Simulation summary

- vacant oxygen site near the boundary between the HfO2 overlayer and gallium-terminated GaAs(001), 0.1 Å into the GaAs from interface 1, the upper cation-terminated (001) face of GaAs against HfO2, total charge 0, reaction: the O vacancy + H2 → 2 H on its cations: r²SCAN+rVV10 (remark: one path at one site in one model; not checked against measurements) energy of the reaction-path starting point relative to the neutral site and H2 at infinite separation 0.27 eV, transition-state energy relative to the isolated neutral site and gas-phase H2 1.71 eV
- diffusion of the pair of substitutional Nb and a vacancy on Al sites along the Σ5 (310)[001] symmetric tilt grain boundary in CsCl-type IrAl: RPBE (remark: not checked against measurements) defect segregation energy with respect to bulk IrAl (negative = bound) -1.27 eV
- Ge(100)(2×1) with two H atoms per dimer (one on each Ge), etch step (*Ge)GeBr3 → *GeBr + GeBr2(g) (GeBr2 leaving; once the site has reacted with 2 HBr), in-plane cell area of 1.28 nm²: r²SCAN+rVV10 (remark: its k-points omit Γ, so the gap may be too wide) HOMO level of the slab before the etch step (E_vac = 0) -5.46 eV, slab conduction band minimum (CBM) including surface states, relative to vacuum, before reaction -4.12 eV
- amorphous InGaZnO_x (In/Ga/Zn molar ratio 1/1/4), O atom (bonded to 4 Zn at 1.88 to 2.02 Å), quenched structure 6, no defects: r²SCAN with semicore states (remark: such values missed their lab check; a learned potential made the glass) ¹⁷O C_Q 2.58 MHz